Al3Mn3Si2N8 (No. 156) / r²SCAN / density 4.03 g/cm³ / energy above competing phases 89 meV/atom / cohesive energy 5.38 eV/atom
Si2P2S (Cmc21) / r2SCAN+rVV10 / density 2.50 g/cm³ / energy above competing phases 29 meV/atom / cohesive energy 4.28 eV/atom
Ir4VNb2TaGe4 (No. 6) / r²SCAN / density 13.28 g/cm³ / energy above competing phases 154 meV/atom / cohesive energy 6.32 eV/atom / states at Fermi level 0.38 per eV per atom
AgPt9CsSiSb2 (No. 38) / r²SCAN / density 13.42 g/cm³ / energy above competing phases 33 meV/atom / cohesive energy 4.97 eV/atom / states at Fermi level 0.48 per eV per atom
Mg4SnW2O12 (R-3) / r²SCAN / density 6.39 g/cm³ / energy above competing phases 56 meV/atom / cohesive energy 5.70 eV/atom
V2TiC3 (No. 139) / r²SCAN / density 5.54 g/cm³ / cohesive energy 6.81 eV/atom / states at Fermi level 0.473 per eV per atom
Ho2NaTe3 (No. 156) / r²SCAN / density 6.73 g/cm³ / energy above competing phases 11 meV/atom / states at Fermi level 0.29 per eV per atom
Nd3CaTe4 (No. 65) / r²SCAN / density 6.36 g/cm³ / energy above competing phases 15 meV/atom / states at Fermi level 0.51 per eV per atom